First-principles data

Nb2Mn3Ir in P6_3/mmc, j: 1.0, double counting: fixed, bands: r2scan, kelvin: 600
functional: r2SCAN+DMFT at 600 K with J = 1 eV and a fixed double counting
relative change in ρ at one-tenth of the assumed scattering rate: 3 %
S²σ (paramagnetic, DMFT, T = 600 K): 0.2 μW/(cm K²)
paramagnetic DMFT electronic thermal conductivity at 600 K: 12.7 W/(m K)